Calculated properties

TASK run on Cu2SiS3 (Cmc21), Fe substituting for Si, 1 in 6 (remark: doubtful: the moment doesn't fit the electron count, so bands are partly filled on this k-mesh) finished: total spin magnetic moment of the cell = 4.204 Bohr magnetons, largest atomic spin magnetic moment = 3.607 Bohr magnetons
r²SCAN run on fluorite-type In2Pt, Cd substitutional on In (Cd(In)), 1 in 16 finished: substitution energy = 0.4 eV
r²SCAN run on GaInBSb3 (Imm2), (100) face, 6.2 Å film finished: surface energy = 0.5 J/m^2
HSE run on RhZrAs (Pnma), (010) face, 3.9 Å film finished: near-Fermi-level density of states (DOS, window half-width ≈ 0.2 eV) = 0.504 states/eV per atom
HISS run on AuSr4N2I (R-3m), neutral vacancy on the Sr sublattice (V(Sr)) (site 2 of 2), 32-atom cell finished: calculated E_gap (HOMO-LUMO) = 0.283 eV, total spin magnetic moment of the cell = 2 Bohr magnetons, largest atomic spin magnetic moment = 0.693 Bohr magnetons
HSE run on Ti2CoGe2 (P4/mbm) finished: near-Fermi-level density of states (DOS, window half-width ≈ 0.2 eV) = 0.341 states/eV per atom
r²SCAN run on Pb5Sn3S2Se4Te2 (I4/mmm) finished: formation energy = -0.5 eV atom⁻¹
r²SCAN run on Au4Ni (I4/m), (110) face, 4.5 Å film finished: WF = 5.3 eV
TM run on Al3CuPd2 (P4/mmm), (110) face, 8.6 Å film finished: near-Fermi-level density of states (DOS, window half-width ≈ 0.2 eV) = 0.324 states/eV per atom
r2SCAN+rVV10 run on Zn2SeTe (P3m1), Sb substituting for Te (site 3 of 4), 1 in 12 finished: substitution energy = 1.5 eV
SG4 run on Pt2RhB (Pmmn), (100) face, 4.2 Å film finished: near-Fermi-level density of states (DOS, window half-width ≈ 0.2 eV) = 1.286 states/eV per atom
r2SCAN+D3(BJ) run on Sn3TiS5Se3 (Pm), Sc substitutional on Ti (Sc(Ti)), 1 in 4 finished: calculated E_gap (HOMO-LUMO) = 0.000 eV
HSE run on Al4FeLa (Pmma), Pb substitutional on Al (Pb(Al)) (next to 6 Al, 2 Fe and 4 La), 1 in 16 finished: near-Fermi-level density of states (DOS, window half-width ≈ 0.4 eV) = 0.333 states/eV per atom
GGA-PBEsol run on orthorhombic perovskite CoLuO3, (100) face, 5.4 Å film finished: surface energy = 1.6 J/m^2
GGA-PBEsol run on NiCaN (P42/mmc), P substitutional on N (P(N)), 1 in 8 finished: substitution energy = 1.7 eV
MACE-MPA-0+D3(BJ) (machine-learned potential) run on wolframite-type MgMoO4 (P2/c) finished: Voigt–Reuss–Hill shear modulus = 60.78 GPa, Young's modulus (Voigt–Reuss–Hill average) = 158.4 GPa, Poisson's ratio (Voigt–Reuss–Hill average) = 0.303